r2SCAN+rVV10 run on Rb₃Au₃Sb₂ [R3̄m], 197Au Mössbauer parameters finished: QS(Au) = -4.62 mm/s, principal component of the electric field gradient at the gold site = -43.3 ×10²¹ V/m², η of the EFG at Au = 0.20
DFT-r2SCAN run on LaAuZn [Pnma], 197Au Mössbauer parameters finished: QS(Au) = 3.36 mm/s, principal component of the electric field gradient at the gold site = 31.7 ×10²¹ V/m², η of the EFG at Au = 0.02
DFT-r2SCAN run on Na2YIrO6 [P21/c], 193Ir Mössbauer spectrum finished: QS(Ir) = -1.12 mm/s, principal component of the electric field gradient at the iridium site = -6.35 ×10²¹ V/m², η of the EFG at Ir = 0.97
DFT-r2SCAN run on CaMgAu₂Ga [I4̄m2], 197Au Mössbauer parameters finished: QS(Au) = -2.41 mm/s, principal component of the electric field gradient at the gold site = -20.1 ×10²¹ V/m², η of the EFG at Au = 0.92